Calculated properties

r2SCAN molecular dynamics gives the recoil ejection of WCl from the surface of initially bare W(110), then modified (added Cl: 10.6 per nm²) (kick along the outward normal to the group WCl as a whole, which has 10 W-W bonds to the surface and whose W lies 2.38 Å below the highest atom, 0.85 nm² cell at 0 K) (remark: not checked against measurements) an outward kinetic energy left to the WCl once it has escaped (estimated after a recoil of 10.86 eV) of 0.29 eV, an outward kinetic energy left to the WCl once it has escaped (estimated after a recoil of 11.46 eV) of 1.57 eV and an outward kinetic energy left to the WCl3 once it has escaped (estimated after a recoil of 12.09 eV) of 0.44 eV.